DFT results

Within r²SCAN, L12 Fe₃Ga (300 K) (remark: metallic, and in good metals electrons carry most of the heat; the lattice part leaves out scattering by electrons, so may be too high) is found to have a carrier thermal conductivity LσT at 300 K calculated with PBEsol of 33 W/m-K, a phononic part of the thermal conductivity of 20 W/m-K, a lattice thermal conductivity without isotope scattering of 21 W/m-K, a lattice thermal conductivity at a crystallite size of 100 nm of 17 W/m-K, a phonon thermal diffusivity of 6.4 mm²/s, a constant-volume heat capacity of 3.15 MJ/(m³ K) and a heat-capacity-weighted mean anharmonic linewidth relative to frequency (%) of 0.87.